DFT results

* orthorhombic O2RhS2Sr2 (Imm2), -0.75% uniaxial strain along [001]: PBE calculated band gap Eg 0.00 eV
* hexagonal lithium zinc antimonide (P63mc): HSE06@PBE calculated band gap Eg 1.00 eV
* orthorhombic hafnium tin oxide HfSnO4 (Cmmm): GW (G0W0 from PBE) calculated band gap Eg 4.05 eV
* trigonal CsO8P2Sb (P-3), +0.8% uniaxial strain along [0001]: HSE06@PBE calculated band gap Eg 5.08 eV
* hexagonal ruthenium palladium iridium silicide Ru2PdIrSi2 (P-6m2): PBE calculated band gap Eg 0.00 eV
* tetragonal cadmium tin oxide CdSn5O6 (P4mm), on the lattice of MgSn5O6: HSE06@PBE calculated band gap Eg 0.47 eV
* 4H-zinc(II) sulfide, +0.8% biaxial strain in the (10-10) plane: PBEsol calculated band gap Eg 2.03 eV [experimental value: unstrained ZnS (4H, P63mc): band gap 3.85 eV]
* La2O2Se (P-3m1), -3% biaxial strain in the (0001) plane: HSE06@PBE calculated band gap Eg 3.54 eV